Simulation summary

NiZn₂Ba₃O₆ (space group C2) / LDA+U / conduction-band effective mass 0.54 mₑ
ZnCd₃Te₄ (space group Cm) / GGA-PBEsol / conduction-band effective mass 0.06 mₑ
PbSrSe₂ (space group P4/mmm) / HSE / conduction-band effective mass 0.16 mₑ
ThOPo (space group P4/nmm), atomically thin sheet, 2 monolayers / rVV10 / conduction-band effective mass 0.29 mₑ